Task: estimate the vdW-DF2 result for TiNb2Si2 (space group P4/mbm, no. 127).
Answer: DOS within ~0.2 eV of EF 0.302 states/eV per atom

Q: What does r²SCAN give for Sr2CaGa2Ge2 (space group Immm, no. 71)?
A: The DOS within ~0.2 eV of EF is 0.257 states/eV per atom.

Task: estimate the HSE06 result for the (100) surface of Zr2Al3 (space group Fdd2) (4.8 Å film).
Answer: DOS within ~0.2 eV of EF 0.656 states/eV per atom

Q: What does PBEsol give for a (100)-oriented surface of InBi3Te4 (space group I4/mmm, no. 139) (thickness t = 9.6 Å)?
A: The DOS within ~0.2 eV of EF is 0.467 states/eV per atom.

Task: estimate the r2SCAN-L result for NiCuZnAl (space group P4mm).
Answer: DOS within ~0.2 eV of EF 0.341 states/eV per atom and mean Fermi velocity ⟨vF⟩ 7.996 10⁵ m/s

Task: estimate the TM result for the (001) surface of VIr2Al8 (space group Immm) (16.6 Å film).
Answer: DOS within ~0.2 eV of EF 0.374 states/eV per atom

Task: estimate the LDA result for RuCoAl (space group Cmcm).
Answer: DOS within ~0.2 eV of EF 1.127 states/eV per atom, spin polarization near the Fermi level -11.88 % and largest local magnetic moment (spin contribution) 1.330 Bohr magnetons

Q: What does PBEsol give for a (10-10)-oriented film of Nb6CN2 (film thickness ~9 Å, plane indexed on the ordered lattice, Ta replacing the outermost Nb atoms)?
A: The DOS within ~0.2 eV of EF is 0.666 states/eV per atom.

Task: estimate the PBEsol result for the (110) surface of Ag2In3 (space group C2/m) (9.0 Å film) (remark: doubtful).
Answer: DOS within ~0.2 eV of EF 0.372 states/eV per atom

Q: What does HISS give for a (110)-oriented surface of IrNi3CuAl5 (space group P4mm, no. 99) (thickness t = 8.2 Å)?
A: The DOS within ~0.2 eV of EF is 0.323 states/eV per atom.

Task: estimate the BEEF-vdW result for a (100)-oriented film of HfMo2Ga2 (film thickness ~10 Å, plane indexed on the ordered lattice, In replacing the outermost Ga atoms).
Answer: DOS within ~0.2 eV of EF 0.789 states/eV per atom

Task: estimate the rMS-RPBEl result for a (0001)-oriented surface of Rh (space group R-3m, no. 166) (thickness t = 19.6 Å).
Answer: DOS within ~0.2 eV of EF 1.553 states/eV per atom

Q: What does PBEsol give for a (10-11)-oriented surface of Sr6Pt2Pd (space group P-31m, no. 162) (thickness t = 14.1 Å)?
A: The DOS within ~0.2 eV of EF is 0.567 states/eV per atom.

Q: What does PBEsol+SOC give for PrCoGe3 (space group I4mm, no. 107)?
A: The DOS within ~0.2 eV of EF is 1.809 states/eV per atom, the largest local magnetic moment (spin contribution) is 1.861 Bohr magnetons and the maximum on-site orbital magnetic moment (absolute value) is 1.785 Bohr magnetons.

Task: estimate the r²SCAN result for the (101) surface of MnCo4Al5 (space group P4/mmm) (11.1 Å film) (remark: doubtful).
Answer: DOS within ~0.2 eV of EF 0.384 states/eV per atom, spin polarization near the Fermi level 0.23 % and largest local magnetic moment (spin contribution) 3.766 Bohr magnetons

Q: What does mBEEF give for Ba3Ag2Sn2 (space group C2/m, no. 12)?
A: The DOS within ~0.2 eV of EF is 0.574 states/eV per atom.

Task: estimate the HSEsol+SOC result for a (110)-oriented surface of Ti2MoAl (space group P4/mmm, no. 123) (thickness t = 6.8 Å).
Answer: DOS within ~0.2 eV of EF 0.735 states/eV per atom

Q: What does WC give for a (10-10)-oriented surface of Ta2RuN3 (space group P-62m, no. 189) (thickness t = 8.9 Å)?
A: The DOS within ~0.2 eV of EF is 0.643 states/eV per atom.

Q: What does HSE06 give for a (110)-oriented film of Zr2PdAl (thickness t ≈ 11 Å)?
A: The DOS within ~0.2 eV of EF is 0.469 states/eV per atom.

Q: What does MGGAC give for a (10-10)-oriented surface of Sc2Ni3Zn (space group P63/mmc, no. 194) (thickness t = 12.9 Å)?
A: The DOS within ~0.2 eV of EF is 0.661 states/eV per atom.

Task: estimate the HSE06 result for a (110)-oriented surface of L10 TaIr (thickness t = 6.0 Å).
Answer: DOS within ~0.2 eV of EF 0.928 states/eV per atom

Task: estimate the vdW-DF-cx result for a (11-20)-oriented surface of AgCu (space group R-3m, no. 166) (thickness t = 4.1 Å).
Answer: DOS within ~0.2 eV of EF 0.280 states/eV per atom

Q: What does r2SCAN-L give for an atomically thin sheet of Nb2WS6 (space group C2/m, no. 12) (1-layer slab) (remark: doubtful)?
A: The DOS within ~0.2 eV of EF is 0.357 states/eV per atom.

Q: What does PBEsol give for a (100)-oriented surface of BaZn2AlSn (space group I4mm, no. 107) (thickness t = 4.6 Å)?
A: The DOS within ~0.2 eV of EF is 0.542 states/eV per atom.

Q: What does BEEF-vdW give for a (10-10)-oriented surface of Sc2AuAl3 (space group P63/mmc, no. 194) (thickness t = 9.3 Å)?
A: The DOS within ~0.2 eV of EF is 0.917 states/eV per atom.

Task: estimate the vdW-DF3-opt1 result for Y5CuTe4 (space group I4/m, no. 87).
Answer: DOS within ~0.2 eV of EF 0.475 states/eV per atom

Task: estimate the HISS result for a (110)-oriented surface of Sc2RuZn2 (space group I4/mmm, no. 139) (thickness t = 6.8 Å) (remark: doubtful).
Answer: DOS within ~0.2 eV of EF 0.343 states/eV per atom

Task: estimate the r2SCAN-L result for a (11-20)-oriented surface of Y2Ga2Se (space group R-3m, no. 166) (thickness t = 8.2 Å).
Answer: DOS within ~0.2 eV of EF 0.493 states/eV per atom

Q: What does HSE06 give for a (010)-oriented film of VHf3NbC5 (film thickness ~9 Å, plane indexed on the ordered lattice, Ti replacing the outermost Nb atoms)?
A: The DOS within ~0.2 eV of EF is 0.213 states/eV per atom.

Q: What does WC give for a (10-10)-oriented surface of HfAu2Al (space group P63/mmc, no. 194) (thickness t = 11.4 Å) (remark: doubtful)?
A: The DOS within ~0.2 eV of EF is 0.494 states/eV per atom.

Q: What does BEEF-vdW give for a (10-10)-oriented surface of Ti5Si (space group R32, no. 155) (thickness t = 5.7 Å)?
A: The DOS within ~0.2 eV of EF is 1.492 states/eV per atom.

Q: What does vdW-DF2 give for a (110)-oriented surface of MgIrRhAl (space group F-43m, no. 216) (thickness t = 10.7 Å) (remark: doubtful)?
A: The DOS within ~0.2 eV of EF is 0.509 states/eV per atom.